Simulation summary

According to rev-vdW-DF2, neutral Se on the Pt site (Se_Pt) (site 3 of 5) in Pt5Se9Te (P3m1) (60 atoms per supercell) has a density of states within about 0.4 eV of the Fermi level of 0.265 states/eV per atom. At the N12 level, HfCoIn5 (P4/mmm) shows a density of states within about 0.4 eV of the Fermi level of 0.497 states/eV per atom. According to HSE12s, neutral Pd on the La site (Pd_La) in La2RuPd (Fm-3m) (32 atoms per supercell) has a density of states within about 0.4 eV of the Fermi level of 0.520 states/eV per atom. According to HSE06, neutral Nb on the Ru site (Nb_Ru) (site 1 of 2) in Nb5Ru3 (P4/mmm) (32 atoms per supercell) has a density of states within about 0.4 eV of the Fermi level of 0.726 states/eV per atom. According to PBEsol, a neutral In monovacancy (V_In) (site 1 of 3) in Mg2In5Bi (Pbam) (32 atoms per supercell) has a density of states within about 0.4 eV of the Fermi level of 0.453 states/eV per atom. According to LDA, a Sb-on-S substitution (Sb_S) (next to 3 Mo) in MoTaS4 (P-6m2) (1 in every 16 substituted) has a density of states within about 0.4 eV of the Fermi level of 0.524 states/eV per atom. According to LDA, a neutral Mo monovacancy (v_Mo) in VMo (Fd-3m) (32 atoms per supercell) has a density of states within about 0.4 eV of the Fermi level of 1.000 states/eV per atom. According to HSE12s, a neutral C interstitial in CuIn4 (C2/m) (30-atom cell) has a density of states within about 0.4 eV of the Fermi level of 0.331 states/eV per atom. According to HSE06, HfMoN2 (P-6m2) has a density of states within about 0.4 eV of the Fermi level of 0.331 states/eV per atom. At the r2SCAN level, a S-on-B substitution (S_B) in NpB2C (R-3m) (1 in every 12 substituted) shows a density of states within about 0.4 eV of the Fermi level of 0.447 states/eV per atom, a spin polarisation near the Fermi level of 43.20 %, a net spin moment of the cell of 20.2 μB and a largest spin moment on one atom of 3.531 μB. According to OFR2, CaLaPt4 (F-43m) has a density of states within about 0.4 eV of the Fermi level of 0.587 states/eV per atom. At the TASK level, a neutral Sr monovacancy (V_Sr) in SrMg2Zn2In2 (R-3m) (49 atoms per supercell) shows a density of states within about 0.4 eV of the Fermi level of 0.221 states/eV per atom.